CaZnSiO4·H2O (Cc)
functional: r2SCAN meta-GGA
strongest infrared line: 2987 cm-1
strongest infrared line's intensity: 1495 km/mol
total infrared intensity: 8713 km/mol
highest polar longitudinal frequency: 3328 cm-1

selenium monosulfide (C2, #5)
functional: r²SCAN+rVV10 and r²SCAN
strongest infrared line: 419 cm-1
strongest infrared line's intensity: 15.4 km/mol
total infrared intensity: 25.8 km/mol
highest polar longitudinal frequency: 421 cm-1